Computed values

- WPb2 (P6_222): AM05 ΔHf 1.05 eV atom⁻¹
- TiVO3 (R3c): r2SCAN (remark: not the ground state; doubtful: it includes the strain energy of another functional's geometry) ΔHf -2.89 eV atom⁻¹
- V3Pd2O9 (Cc): PBE+U ΔHf -1.77 eV atom⁻¹
- Zr2Si3C5 (R3m): PBE ΔHf -0.03 eV atom⁻¹